First-principles data

[LDA] Al4As2BiN in I-4: formation energy = -0.5 eV/atom
[RPA@PBEsol] FeTa3 in P4/mmm (remark: doubtful: it includes the strain energy of another functional's geometry): formation energy = -0.1 eV/atom
[SCAN] As2ILaO4 in P4/mmm: formation energy = -1.8 eV/atom
[LDA] In2Sc in P6/mmm (remark: doubtful: it includes the strain energy of another functional's geometry): formation energy = -0.4 eV/atom